AlGa3P2As2 (Pm, #6) was studied in GFN1-xTB (tight binding), where its K0 equals 61 GPa.
SiO2 (P1, #1) was studied in revPBE, where its calculated widest gap in the density of states around EF equals 5.893 eV and its calculated gap between the highest occupied and lowest unoccupied levels equals 5.893 eV. Measurements on SiO2 (hexagonal, P3121) find a band gap of 8.9 eV (direct).
Within DFT (PBEsol), Li3GdAg4 (Im-3m, #229) is found to have a D_calc of 6.832 g/cm3, a mean NN distance of 2.887 Å, a cell length a of 6.667 Å, a mean nearest-neighbour (NN) distance of gadolinium for a coordination number of 8 of 2.887 Å and a mean nearest-neighbour (NN) distance of lithium for a coordination number of 8 of 2.887 Å.
ZnCdC2O6 (R-3, #148) was studied in PBEsol+D3(BJ), where its average volume per atom equals 10.2 Å³ per atom.
MgCdTe2 (P3m1, #156) was studied in DFT (PBEsol), where its average volume per atom equals 33.6 Å³ per atom.
beta-Ta2N was studied in DFT (PBE), where its density of states N(E) averaged over approximately EF ± 0.4 eV equals 0.360 states/eV per atom.
A Se(Br) center in Rb3Cl2Br (P-6m2, #187) (1 in every 4 substituted) was studied in PW91, where its net μ_spin per cell equals 1 μB and its maximum atom-resolved spin moment equals 0.351 μB.
L10 PdNi (P4/mmm, #123) was studied in MACE-MPA-0 (machine-learned potential), where its K0 equals 175 GPa.
The (010) surface of Li3AuS2 (Ibam) (11.2 Å film) was studied in PET-OMAD-S (machine-learned potential), where its surface formation energy equals 0.59 J/m².
Within DFT (PBE), the (11-20) surface of TiTaNbC3 (P3m1) (7.7 Å film) (remark: doubtful: it includes the strain energy of another functional's geometry) is found to have a surface formation energy of 3.44 J/m².
A neutral H interstitial in zinc-blende SiGe (F-43m) (54-atom cell) was studied in HSE06 hybrid DFT (remark: doubtful: the step to a band edge, which was taken from another method's bands, may not hold here), where its calculated widest gap in the density of states around EF equals 0.380 eV and its calculated gap between the highest occupied and lowest unoccupied levels equals 0.000 eV. Measurements on Si0.5Ge0.5 (alloy, amorphous) find an optical gap of 1.45 eV (film, hydrogenated a-Si,Ge:H, about 50 at.% Ge, glow discharge, Tauc plot).
Within DFT (PBEsol), a sheet of NbWS4 is found to have a cell length a of 3.235 Å, a b-axis length of 5.617 Å and a thickness d from the bottommost to the topmost atom of 3.126 Å.
Within r2SCAN meta-GGA, an Ag(Pd) center (next to 4 Pd and 8 Ti) in Ti2Pd3 (Cmcm, #63) (8.33% Ag doping) is found to have a density of states N(E) averaged over approximately EF ± 0.4 eV of 0.774 states/eV per atom.
Mn substituting for Cu in InCu3O2 (R-3m) (1 in 12) was studied in DFT (PBE), where its density of states N(E) averaged over approximately EF ± 0.4 eV equals 0.170 states/eV per atom, its spin polarisation in the vicinity of the Fermi level equals -47.92 %, its net μ_spin per cell equals 4.034 μB and its maximum atom-resolved spin moment equals 3.778 μB.
Within r2SCAN meta-GGA, a sheet of WSSe (P-3m1) (2 layers) is found to have an EA of 3.44 eV.
Within r2SCAN meta-GGA, a neutral As(i) center in CuPt-ordered Ga2AsSb (simulation box of 28 atoms) is found to have a density of states N(E) averaged over approximately EF ± 0.4 eV of 0.109 states/eV per atom.